- chalcopyrite BeSiN2 (I-42d), temperature: 300: DFT-r2SCAN lattice thermal conductivity along c at 300 K by the Boltzmann equation in r2SCAN 204.76 W/(m K)